Computed values

ordered Hf0.5Ti0.5Ni (R-3m, No. 166) / r²SCAN / size of the Ti NMR quadrupolar coupling CQ: 45.2 MHz / position of the highest-frequency peak in the titanium NQR spectrum: 9.68 MHz / Ni-site Vzz: 1.79 ×10²¹ V/m² / Ni-site field-gradient asymmetry parameter: 0.00 / size of the Ni NMR quadrupolar coupling CQ: 7.01 MHz / position of the highest-frequency peak in the nickel NQR spectrum: 3.51 MHz
Al3Cu2Ca (P6/mmm, No. 191) / r²SCAN / ratio of absorption cross-section to particle volume for a small sphere suspended in water at wavelengths of 400 to 700 nm: 15 μm²/μm³ / ratio of absorption cross-section to particle volume for a small sphere suspended in water at wavelengths of 700 to 1350 nm: 4.8 μm²/μm³
Sc4Ge2Sb (I-42d) / r²SCAN / magnetisation μ0M: 0.077 T / spin polarisation at the Fermi level: 85 %
Sn2Mg6Ba (P4/mmm, No. 123) / r²SCAN / spectral extent of optical hyperbolicity: 0.00 eV / ⟨ε2^inter⟩ (800–2500 nm): 35
PdSr2Sb3 (Pmm2, No. 25) / r²SCAN+rVV10 / Pd-site Vzz: -8.51 ×10²¹ V/m² / Pd-site field-gradient asymmetry parameter: 0.65 / size of the Pd NMR quadrupolar coupling CQ: 136 MHz / position of the highest-frequency peak in the palladium NQR spectrum: 38.1 MHz
AlZn5La6 (Cmmm, No. 65) / r²SCAN / average Bader charge of La: 1.10 e / average Bader charge of Zn: -1.08 e / average Bader charge of Al: -1.23 e
Zn2TaTi (P4/mmm, No. 123) / r²SCAN / volume: 15.5 Å³ per atom
Al3AuZr12 (P4/mmm, No. 123) / r²SCAN / unscreened intraband plasma energy: 3.12 eV / minimum unscreened plasma energy over polarizations: 2.92 eV / energy of the lowest plasmon mode: 15.95 eV / localised surface plasmon Q factor (−ε1/ε2) for 633 nm light: 0.19 / solar absorptance at zero transmittance: 37 % / visible light transmittance of a 10 nm film: 21 %
CaNpP2O8 (C2, No. 5) / r²SCAN+U / magnetisation μ0M: 0.23 T
RuBi2O6 (C2/m, No. 12) / r²SCAN / mean Ru spin moment together with the spin it induces in its surroundings: 1.15 μ_B
TiS5 (Cmcm, No. 63) / r²SCAN+rVV10 / mass per unit volume: 2.84 g/cm³
Hg3AsS4Br (P63mc) / r²SCAN / average Bader charge of Hg: 0.60 e / average Bader charge of As: 0.86 e / average Bader charge of S: -0.53 e / average Bader charge of Br: -0.57 e
PdSrP6 (C2/m, No. 12) / r²SCAN / second-order elastic constant C44: 53.6 GPa / second-order elastic constant C55: 20.2 GPa / second-order elastic constant C66: 36.6 GPa / second-order elastic constant C15: 12.7 GPa / second-order elastic constant C25: 14.5 GPa / second-order elastic constant C35: 13.5 GPa
K3LiPu2O9 (P-3m1) / r²SCAN / shortest Pu–O bond length: 1.92 angstrom / shortest Li–O bond length: 2.24 angstrom / shortest K–O bond length: 2.88 angstrom
Au3Cu4Pt (I4/mmm, No. 139) / r²SCAN / average Bader charge of Pt: -0.48 e / average Bader charge of Cu: 0.37 e / average Bader charge of Au: -0.33 e
Zn2CuK3F9 (C2/m, No. 12) / r²SCAN / theoretical direct band gap: 0.88 eV